With r2SCAN+U, we obtain for Ag1 Cl6 Cs2 Pu1 (Fm-3m, cubic) a net spin moment of 0.50 μB/atom.

With r2SCAN+rVV10, we obtain for Cs2 Mn1 S4 Sn1 (Fddd, orthorhombic) a net spin moment of 0.00 μB/atom.

With r2SCAN+U, we obtain for Ca1 Mg30 Ni1 O32 (P4/mmm, tetragonal) a net spin moment of 0.03 μB/atom.

Calculations on Sr2CrHfO6 (I4/m) with r2SCAN+U yield a net spin moment of 0.00 μB/atom.